Simulation summary

formula  case  functional  remark  result
wurtzite-structure ZnO with 12.5% cation-site occupancy by gallium and 6.25% charge-compensating metal-site vacancies  stress-free, one quasi-random Zn39Ga6O48 cell  HSE  this method missed its lab check  computed E_g (counting any defect levels) 2.5 eV
bilayer of SnSSe (Se-Sn-S from the bottom) on SnSSe (S-Sn-Se from the bottom) in AbC AcB stacking  sites lettered from the bottom, anions in capitals  rev-vdW-DF2  not checked against measurements  computed E_g 0.7 eV